Calculated properties

[DFT-r2SCAN] cubic AlWRu2 (Fm-3m), no spin: density = 12.15 g/cm³, E_coh = 6.39 eV per atom, total DOS at the Fermi energy = 1.177 per eV per atom
[DFT-r2SCAN] (111) tetragonal Cs2NiC4N4 surface (I4/mcm), no spin: γ_surf = 0.1 J/m2
[DFT-r2SCAN] (113) tetragonal Ga6CoBa surface (P4/mmm): γ_surf = 0.9 J/m2
[DFT-r2SCAN] tetragonal InPt7Nd12 (I4/mcm): density = 10.04 g/cm³, decomposition energy (negative if stable) = -10 meV/atom, total DOS at the Fermi energy = 0.77 per eV per atom
[DFT-HSE06] orthorhombic Sn3HfO8 (Cmmm): calculated Eg (direct) = 3.72 eV, calculated fundamental gap including spin–orbit effects = 3.72 eV
[r2SCAN, initial state alone] orthorhombic HgAgTeI (P2_12_12_1), element: Te: average tellurium 3d5/2 XPS binding energy (initial-state estimate) = 571.68 eV, site-to-site spread (max − min) of Te 3d5/2 binding energies in the initial-state approximation = 0.00 eV
[DFT-r2SCAN] cubic Ru2TaHf (Fm-3m): volume per atom = 16 Å3/atom
[DFT-r2SCAN] monoclinic Al2MgSiN4 (Pc), neutral V_N defect: net moment change per monovacancy (ΔM_vac) = 1 μ_B
[DFT-r2SCAN] triclinic Sn3Na2O7 (P-1): magnetic moment = 0.0 μ_B/atom
[HSE06, as a correction to r2SCAN+rVV10] SbO(SO4)F (P21/c), (103) surface: HSE06 ionization potential = 10.13 eV, EA (HSE06, most stable surface) = 5.66 eV
[DFT-r2SCAN] Zr4Sb2O (I4/mmm), (110) surface: vacuum work function = 3.0 eV
[DFT-r2SCAN] KMoS2 (P2/m): volume per atom = 32 Å3/atom
[DFT-r2SCAN] tetragonal FeNiCu2S4 (P-42m): shear modulus of elasticity = 28 GPa, Young's modulus = 76 GPa
[DFT-r2SCAN] Hf2ZrOs3Ir3Al3 (P3m1), (11-20) surface: vacuum work function = 4.5 eV
[DFT-r2SCAN] orthorhombic PtGe2O6 (Pbcn): magnetic moment = 0.0 μ_B/atom
[r2SCAN+D4] GaSi4Te (R3m), (0001) surface: valence band maximum below the vacuum level = 5.0 eV
[DFT-r2SCAN] triclinic Al2Ga2CuLi3Ge8N16 (P1): volume per atom = 11 Å3/atom
[r2SCAN+U] monoclinic Fe5O7 (Cm): volume per atom = 10 Å3/atom
[DFT-r2SCAN] VWO5 (Pnma): volume per atom = 13 Å3/atom
[DFT-HSE06] As4S3 (R3m): calculated bandgap = 2.6 eV
[r2SCAN+rVV10] tetragonal ZnCu2GeTe4 (I-42m): magnetic moment = 0.0 μ_B/atom
[DFT-r2SCAN] (111) orthorhombic Li2C2 surface (Cmce): valence band maximum below the vacuum level = 5.6 eV
[DFT-r2SCAN] hexagonal In3Zn10Au14Li (P6_3/mmc): incompressibility = 113 GPa
[r2SCAN+U] orthorhombic Mo6IrScO16 (Immm): enthalpy of formation = -2.1 eV per atom